Computed values

Calculations on In5 Pd1 Sc1 (space group P4/mmm) with PET-OMAD-S (machine-learned potential) yield an elastic constant C44 of 21.77 GPa, a Poisson's ratio (Voigt–Reuss–Hill average) of 0.351, a polycrystalline P-wave velocity of 3.621 km/s, a vt (polycrystal) of 1.737 km/s and a Debye temperature from elastic constants of 208.2 K.
With LDA, we obtain for K1 Te2 Tl1 (space group I4/mcm) an elastic constant C44 of 9.79 GPa, a Poisson's ratio (Voigt–Reuss–Hill average) of 0.276, a polycrystalline P-wave velocity of 2.469 km/s, a vt (polycrystal) of 1.374 km/s and a Debye temperature from elastic constants of 143.0 K.
Experiment gives BaTiO3 (P4mm) at ambient pressure a longitudinal speed of sound of 5.65 km/s (density 5.5 g/cm3) and a transverse speed of sound of 3.16 km/s (298 K, poled ceramic, constant D). Experiment gives BaTiO3 (tetragonal, P4mm) at ambient pressure a Poisson's ratio of 0.332 (polycrystal, 293 K). Calculations on rhombohedral BaTiO3 (space group R3m) (at 8 GPa) with PET-OMAD-S (machine-learned potential) yield an elastic constant C44 of 69.81 GPa, a Poisson's ratio (Voigt–Reuss–Hill average) of 0.268, a polycrystalline P-wave velocity of 6.608 km/s, a vt (polycrystal) of 3.721 km/s and a Debye temperature from elastic constants of 537.6 K.
Calculations on Ag1 Ca1 Si3 (space group I4mm) with PET-MAD-S 1.6 (machine-learned potential) yield an elastic constant C44 of 30.27 GPa, a Poisson's ratio (Voigt–Reuss–Hill average) of 0.379, a polycrystalline P-wave velocity of 5.093 km/s, a vt (polycrystal) of 2.251 km/s and a Debye temperature from elastic constants of 284.6 K.
With PET-OMAD-S (machine-learned potential), we obtain for C3 Ta2 Ti3 V1 (space group P3m1) an elastic constant C44 of 48.01 GPa, a Poisson's ratio (Voigt–Reuss–Hill average) of 0.300, a polycrystalline P-wave velocity of 5.694 km/s, a vt (polycrystal) of 3.045 km/s and a Debye temperature from elastic constants of 433.4 K.
With PET-MAD-S 1.6+D3(BJ) (machine-learned potential), we obtain for MgZn4S4Te (space group R3m) an elastic constant C44 of 24.04 GPa, a Poisson's ratio (Voigt–Reuss–Hill average) of 0.313, a polycrystalline P-wave velocity of 4.987 km/s, a vt (polycrystal) of 2.600 km/s and a Debye temperature from elastic constants of 311.4 K.
Calculations on Ca2BiI (space group R-3m) with PET-OMAD-S (machine-learned potential) yield an elastic constant C44 of 13.57 GPa, a Poisson's ratio (Voigt–Reuss–Hill average) of 0.268, a polycrystalline P-wave velocity of 2.930 km/s, a vt (polycrystal) of 1.649 km/s and a Debye temperature from elastic constants of 168.2 K.
With HSE06, we obtain for Ca1 Cu2 Si1 Te4 (space group I-42m) (remark: doubtful: the cell is unstable against strain in DFT) an elastic constant C44 of 14.91 GPa, a Poisson's ratio (Voigt–Reuss–Hill average) of 0.375, a polycrystalline P-wave velocity of 3.434 km/s, a vt (polycrystal) of 1.536 km/s and a Debye temperature from elastic constants of 166.3 K.
With PBEsol, we obtain for Cd3 S5 Te1 Zn3 (space group P3m1) an elastic constant C44 of 13.85 GPa, a Poisson's ratio (Voigt–Reuss–Hill average) of 0.359, a polycrystalline P-wave velocity of 4.212 km/s, a vt (polycrystal) of 1.975 km/s and a Debye temperature from elastic constants of 232.1 K.
With SevenNet-l3i5 (machine-learned potential), we obtain for In3 S1 Se1 Te1 (space group P3m1) (remark: doubtful: it relaxed to a cell whose proportions differ from the given one's by over 8%) an elastic constant C44 of 16.56 GPa, a Poisson's ratio (Voigt–Reuss–Hill average) of 0.293, a polycrystalline P-wave velocity of 2.896 km/s, a vt (polycrystal) of 1.568 km/s and a Debye temperature from elastic constants of 172.7 K.
Calculations on Cd3Mn3Se4Te2 (space group P3m1) with MACE-MPA-0 (machine-learned potential) (remark: not the ground state) yield an elastic constant C44 of 11.83 GPa, a Poisson's ratio (Voigt–Reuss–Hill average) of 0.350, a polycrystalline P-wave velocity of 3.441 km/s, a vt (polycrystal) of 1.655 km/s and a Debye temperature from elastic constants of 177.5 K.
Calculations on Li3 P2 Sb1 Sr3 (space group P-62m) with PET-OMAD-S (machine-learned potential) yield an elastic constant C44 of 38.20 GPa, a Poisson's ratio (Voigt–Reuss–Hill average) of 0.200, a polycrystalline P-wave velocity of 4.659 km/s, a vt (polycrystal) of 2.854 km/s and a Debye temperature from elastic constants of 329.3 K.
With PET-OMat-S (machine-learned potential), we obtain for Au3 Co1 (space group R-3m) an elastic constant C44 of 15.25 GPa, a Poisson's ratio (Voigt–Reuss–Hill average) of 0.437, a polycrystalline P-wave velocity of 3.095 km/s, a vt (polycrystal) of 1.034 km/s and a Debye temperature from elastic constants of 137.7 K.
Calculations on LaEu3Fe4C4 (space group I4mm) with MACE-MPA-0 (machine-learned potential) (remark: doubtful: it relaxed to a cell whose proportions differ from the given one's by over 8%) yield an elastic constant C44 of 25.25 GPa, a Poisson's ratio (Voigt–Reuss–Hill average) of 0.278, a polycrystalline P-wave velocity of 4.285 km/s, a vt (polycrystal) of 2.375 km/s and a Debye temperature from elastic constants of 304.9 K.
With SevenNet-l3i5+D3(BJ) (machine-learned potential), we obtain for Ba2HFCl2 (space group P-4m2) an elastic constant C44 of 15.34 GPa, a Poisson's ratio (Voigt–Reuss–Hill average) of 0.315, a polycrystalline P-wave velocity of 3.765 km/s, a vt (polycrystal) of 1.957 km/s and a Debye temperature from elastic constants of 227.9 K.
Calculations on KNa2P (space group Fm-3m) with LDA yield an elastic constant C44 of 20.90 GPa, a Poisson's ratio (Voigt–Reuss–Hill average) of 0.243, a polycrystalline P-wave velocity of 4.878 km/s, a vt (polycrystal) of 2.843 km/s and a Debye temperature from elastic constants of 336.9 K.
Calculations on calcium chromate(VI) (space group I4_1/amd) with r²SCAN yield an elastic constant C44 of 34.39 GPa, a Poisson's ratio (Voigt–Reuss–Hill average) of 0.332, a polycrystalline P-wave velocity of 6.208 km/s, a vt (polycrystal) of 3.115 km/s and a Debye temperature from elastic constants of 433.8 K.
Calculations on ScPd4ZnGa2 (space group P4/mmm) with MACE-MPA-0 (machine-learned potential) (remark: doubtful: it relaxed to a cell whose proportions differ from the given one's by over 8%) yield an elastic constant C44 of 53.01 GPa, a Poisson's ratio (Voigt–Reuss–Hill average) of 0.403, a polycrystalline P-wave velocity of 4.284 km/s, a vt (polycrystal) of 1.725 km/s and a Debye temperature from elastic constants of 233.2 K.
With MACE-MPA-0 (machine-learned potential), we obtain for K2TlAsCl6 (space group R3) an elastic constant C44 of 6.55 GPa, a Poisson's ratio (Voigt–Reuss–Hill average) of 0.311, a polycrystalline P-wave velocity of 2.628 km/s, a vt (polycrystal) of 1.377 km/s and a Debye temperature from elastic constants of 142.6 K.
With PET-OMat-S (machine-learned potential), we obtain for Ge4 Sn1 (space group R3m) an elastic constant C44 of 29.72 GPa, a Poisson's ratio (Voigt–Reuss–Hill average) of 0.231, an empirically predicted hardness HV of 4.970 GPa, a polycrystalline P-wave velocity of 4.279 km/s, a vt (polycrystal) of 2.530 km/s and a Debye temperature from elastic constants of 280.1 K.
With MACE-MPA-0 (machine-learned potential), we obtain for ScZnAlO4 (space group R3m) an elastic constant C44 of 58.71 GPa, a Poisson's ratio (Voigt–Reuss–Hill average) of 0.327, a polycrystalline P-wave velocity of 7.805 km/s, a vt (polycrystal) of 3.961 km/s and a Debye temperature from elastic constants of 591.8 K.
Calculations on In4Ga2N3As3 (space group P3m1) with PET-OMAD-S (machine-learned potential) yield an elastic constant C44 of 23.09 GPa, a Poisson's ratio (Voigt–Reuss–Hill average) of 0.359, an empirically predicted hardness HV of 3.774 GPa, a polycrystalline P-wave velocity of 4.319 km/s, a vt (polycrystal) of 2.025 km/s and a Debye temperature from elastic constants of 251.5 K.
With PET-OMAD-S (machine-learned potential), we obtain for Ta2Nb (space group I4/mmm) an elastic constant C44 of 21.38 GPa, a Poisson's ratio (Voigt–Reuss–Hill average) of 0.436, a polycrystalline P-wave velocity of 3.688 km/s, a vt (polycrystal) of 1.238 km/s and a Debye temperature from elastic constants of 161.1 K.
With SevenNet-0 (machine-learned potential), we obtain for As2 Cs2 K2 Zn1 (space group R-3m) an elastic constant C44 of 5.01 GPa, a Poisson's ratio (Voigt–Reuss–Hill average) of 0.282, a polycrystalline P-wave velocity of 2.519 km/s, a vt (polycrystal) of 1.388 km/s and a Debye temperature from elastic constants of 131.0 K.